| compound | symmetry | system | functional | density of states within about 0.2 eV of the Fermi level [states/eV per atom] | energy relative to the unstrained cell [meV/atom] | mean in-plane stress, positive in tension [GPa] |
|---|---|---|---|---|---|---|
| tetragonal Ni3 Se4 V1 | No. 111 | biaxial ε_∥ = +2%, (001) plane | DFT-PBEsol | 1.032 | 3.756 | 1.571 |